With HSE06@PBE, we obtain for PtK2F6 (P-3m1, no. 164) a calculated lowest direct band-gap energy E_dir of 4.762 eV.

Calculations on TiZrHf2O8 (P-42m, no. 111) ((001) in-plane biaxial strain of -1%) with r2SCANh yield a calculated lowest direct band-gap energy E_dir of 4.850 eV.

With evGW@r2SCAN, we obtain for C2H6Zn (P21/c, no. 14) (P = 8 GPa) a calculated lowest direct band-gap energy E_dir of 7.005 eV.

With r2SCAN+D4, we obtain for C2Cl4N3P (Cmcm) a calculated lowest direct band-gap energy E_dir of 3.991 eV.

Calculations on C6H22Br4N2Sn (P-1) (at 3 GPa) with rVV10 yield a calculated lowest direct band-gap energy E_dir of 3.794 eV.

Calculations on spinel TiS2 ((110) in-plane biaxial strain of +1%) with GFN1-xTB (tight binding) yield a calculated lowest direct band-gap energy E_dir of 0.248 eV.

Calculations on CN2OSe2 (P212121, no. 19) with HSE06+D3(BJ) yield a calculated lowest direct band-gap energy E_dir of 2.309 eV and a 50th-percentile optical transition energy of 6.559 eV.

With mTASK, we obtain for Hg2Pb3S4Te (Imm2, no. 44) a calculated lowest direct band-gap energy E_dir of 1.650 eV.

With r2SCAN+rVV10, we obtain for Ag2GeS2Te (Cmc21) (on the lattice of Ag2SnS2Te) a calculated lowest direct band-gap energy E_dir of 0.693 eV.

Calculations on 21R-SiC (R3m) (+6.75% shear strain between [1-100] and [0001]) with HSE06 yield a calculated lowest direct band-gap energy E_dir of 3.717 eV. Measurements on unstrained SiC (3C, F-43m) find a smallest direct gap of 6.0 eV (298 K).

With evGW@r2SCAN, we obtain for Mg2Pb2S3Se (R3m, no. 160) a calculated lowest direct band-gap energy E_dir of 2.031 eV.

Calculations on Si2H2Cl4 (P21/c, no. 14) with PBEsol+D3(BJ) yield a calculated lowest direct band-gap energy E_dir of 4.459 eV.

Calculations on Bi4CsTe6 (C2/m, no. 12) ((100) in-plane biaxial strain of -1%) with HSE06 yield a calculated lowest direct band-gap energy E_dir of 0.789 eV, a hole conductivity effective mass (directional harmonic mean) of 0.152 m_e, an energy difference ΔE with respect to the unstrained lattice of 1.503 meV per atom and an average in-plane stress (σxx + σyy)/2 (tensile > 0) of -0.661 GPa. In the lab, unstrained Bi4CsTe6 (C2/m) shows a band gap of 0.08 eV (approximate).

With DD-r2SCANH, we obtain for montroydite (HgO) (-1.6% uniaxial strain parallel to [010]) a calculated lowest direct band-gap energy E_dir of 2.809 eV and a 50th-percentile optical transition energy of 7.043 eV.

Calculations on half-Heusler PtTiGe (F-43m, no. 216) with DD-r2SCANH yield a calculated lowest direct band-gap energy E_dir of 2.334 eV.

Calculations on In7P6Sb (Cm, no. 8) with PBE0 yield a calculated lowest direct band-gap energy E_dir of 1.467 eV.